Simulation summary

harmonic transition-state theory on optB88-vdW//rev-vdW-DF2 predicts that the reaction Ti(NH3)Cp2* → Ti(NH3)(Cp)* + (Cp)* on N/Ti-terminated TiN(100) (remark: the same calculation in rev-vdW-DF2 missed its lab check on barriers; DFT didn't follow the whole path) has a log10 of the rate constant of the forward reaction in s⁻¹ at 200 °C of 9.3, a log10 of the rate constant of the forward reaction in s⁻¹ at 300 °C of 10.0, a log10 of the rate constant of the forward reaction in s⁻¹ at 400 °C of 10.5 and a log10 k_b (s⁻¹ per site, unit coverages) at 300 °C of 8.5.

DFT (r2SCAN) predicts that a B substitutional on O in rhombohedral BTO has a Bader charge on B for defect charge state q = +5 of 2.37 e, a Bader charge on B for defect charge state q = -2 of -1.11 e and a Bader charge on B for defect charge state q = -3 of -1.24 e.

DD-PBE0 predicts that O interstitial in amorphous In-Ga-O (In:Ga = 2:1) (at a site where it rests at charge 0 as a peroxide ion, with O bonded to Ga at 1.98 Å, In at 2.30 Å, In at 2.32 Å, and O bonded to Ga at 2.13 Å, In at 2.13 Å) (remark: a learned potential made the glass; not checked against measurements, and a related check on crystals missed; a single hole may be bound too weakly; one site in one model) has a correlation energy U including structural relaxation of -0.98 eV.

B2GP-PLYP-D3(BJ)//ωB97X-D3(BJ) predicts that the gas-phase dissociative electron attachment e⁻ + ZrCl3(O2CH) → ZrCl2(O2CH)⁻ + Cl (remark: not checked against measurements; a ground state's spin is unsure) has a thermodynamic threshold energy at 0 K of 3.71 eV.

ωB97M(2)//PBE0-D3(BJ) gives the gas-phase reaction Hf(NMe2)4 + H2O → Hf(NMe2)3(OH) + HNMe2 (remark: not checked against measurements; the reactants first form a complex; the barrier from the reactants' complex may be much higher) a ΔH^‡ at 298 K for one step, referenced to isolated reactants of -25.9 kJ mol⁻¹.

r²SCAN+rVV10 predicts that rutile TiO2 with 2 Y_Ti and 1 V_O per 8-f.u. cell ((001) film held at +2% biaxial epitaxial strain, most favorable configuration found, Imm2 (No. 44)) (remark: not checked against measurements) has a strain energy with respect to the stress-free structure of 21.4 meV per formula unit and an average biaxial stress (+ tensile, − compressive) of 4.7 GPa.

rev-vdW-DF2 gives N/NbSi2(10-12) adlayer system with atomic N on the Si termination (periodic surface cell of 1.53 square nanometres) (remark: the surface itself rearranges; at best metastable in rev-vdW-DF2; may be far too high, as forms that rebuild the surface were set aside) a φ (coverage 14.3 nm⁻²) of 4.96 eV, a q_Bader per adsorbate (average, 14.3 nm⁻²) of -1.96 e, a φ (coverage 15.0 nm⁻²) of 5.35 eV and a q_Bader per adsorbate (average, 15.0 nm⁻²) of -1.97 e.

DFT (r2SCAN) predicts that a Zn atom (bonded to 4 O; 2.76 Å from the defect) at interstitial H (charge -1; as H on metal; nearest metals In at 1.9 Å, In at 2.2 Å, Ga at 2.6 Å, Ga at 2.6 Å and Zn at 2.8 Å) in InGaZnO4 in the amorphous phase (remark: not checked against measurements; a learned potential made the glass; usually not the lowest form at this charge; without the cell's charged background, about 0.2 eV higher per unit of positive charge; with the core hole its sign may differ) has an initial-state Zn 1s core-level binding energy shift relative to the Zn average in the defect-free film of 0.05 eV and an initial-state Zn 1s core-level shift (CLS) from the same atom's binding energy in the pristine structure of 0.00 eV.